Simulation summary

monoclinic HfO2 (P21/c), B dopant on a Hf site (BHf), B relaxed into a vacancy–B_i-like complex with q = +3, phonon–electron scattering omitted, directional avg. by PBEsol (partly with r2SCAN force constants) + T-matrix and Boltzmann transport (remark: the same calculation in r2SCAN missed its lab check on dopants that give free carriers; the defect's scattering is probably a little low; the host's anharmonic force constants fit less well than usual) => defect concentration at which κ_latt(300 K) is 10% below its defect-free value 2.2e+19 cm^-3, defect concentration at which κ_latt(300 K) is 50% below its defect-free value 3.1e+20 cm^-3
tetragonal P42/nmc Hf0.5Zr0.5O2 with Sc substituting 12.5% of the cation sites and charge-compensating vacancies on 3.12% of the O sites, epitaxial constraint: polar phase (111), biaxial strain +2%, orientation of lowest energy for this phase, 1 SQS, Hf14Zr14Sc4O62 by r2SCAN+rVV10 (remark: the tetragonal cell is distorted, and is tetragonal only on average) => d_mean(O), bond length 2.141 Å
B/Rh(100) adlayer system with atomic B, slab cell with a surface area of 1.16 nm² by RPBE//rev-vdW-DF2 (remark: the surface itself rearranges; lies above a mixture of thinner and denser layers in rev-vdW-DF2) => adlayer formation energy per adsorbate at 10.3/nm², with gaseous BH3 and H2 as reference states -1.67 eV
elementary step HCHO* → CH2* + O* on Cl-covered Ir(111) with 7.8 preadsorbed Cl atoms per nm², slab cell with a surface area of 1.03 nm² by harmonic transition-state theory on rev-vdW-DF2 (remark: this method missed its lab check on clean surfaces' barriers; the layer rearranges into a higher form than its reference, and a lower one may exist; an adsorbed state may be short-lived; the barrier may be too high, as the path starts above the reactants' lowest state; the search may have missed a lower arrangement of the layer; a lower path, on which other bonds change too, may exist) => log10 of the rate constant of the forward reaction in s⁻¹ at 200 °C -9.2, log10 of the rate constant of the forward reaction in s⁻¹ at 300 °C -5.4, log10 of the rate constant of the forward reaction in s⁻¹ at 400 °C -2.7
cubic GaSb, Cu dopant on a Ga site (CuGa), defects of charge -2 at 1 × 10²⁰ cm⁻³, no scattering by free electrons or holes by r2SCAN + T-matrix and Boltzmann transport (remark: this method missed its lab check on dopants that give free carriers; the defect's scattering is probably a little low) => average inverse phonon lifetime due to defects at 0.5 THz 0.027 ns⁻¹, average inverse phonon lifetime due to defects at 1 THz 0.65 ns⁻¹, average inverse phonon lifetime due to defects at 1.5 THz 5.5 ns⁻¹, average inverse phonon lifetime due to defects at 2 THz 12 ns⁻¹, average inverse phonon lifetime due to defects at 3 THz 0.80 ns⁻¹
the gas-phase abstraction Rh(EtCp)(CO)2 + F → Rh(cyclo[C(CH2CH2)CHCHCHCH])(CO)2 + HF by collision theory for hard spheres 5 Å across (remark: not checked against measurements; no saddle was found, and the real rate may be far lower) => upper-bound log₁₀[k_∞(100 °C)/(cm³ molec⁻¹ s⁻¹)] -9.3, upper-bound log₁₀[k_∞(200 °C)/(cm³ molec⁻¹ s⁻¹)] -9.2, upper-bound log₁₀[k_∞(300 °C)/(cm³ molec⁻¹ s⁻¹)] -9.2, upper-bound log₁₀[k_∞(400 °C)/(cm³ molec⁻¹ s⁻¹)] -9.2
substitutional Pd at the Si site 1.6 Å below the Ni/Si-terminated NiSi(010) surface, indices refer to a cell with b < a < c by BEEF-vdW on rescaled rev-vdW-DF2 geometries (remark: the same calculation in rev-vdW-DF2 missed its lab check on pure metals; a host atom moved far off its site) => Pd-for-Si substitution energy vs. solid palladium and silicon 0.57 eV, E_segr from a like site at 5.0 Å depth to this site (negative if exothermic) -0.81 eV
amorphous phase of In-Ga-Zn-O with 2:1:3 cation stoichiometry, In atom (neighbours O at 2.06, 2.07, 2.24, 2.25 and 2.42 Å; H at 1.95 Å; nearest metal In at 3.12 Å; 1.95 Å from the defect) at an O vacancy holding two H (charge +2; as one H on metal and a hydroxyl; the missing O was bonded to 2 In and 2 Zn; nearest metals In at 2.1 Å, In at 2.2 Å, Zn at 2.6 Å, Zn at 3.1 Å and Zn at 3.2 Å) by LAK on r2SCAN geometries (remark: such values missed their lab check, which had only other elements; a learned potential made the glass) => quadrupole coupling constant C_Q of ¹¹⁵In 275 MHz, quadrupolar asymmetry 0.26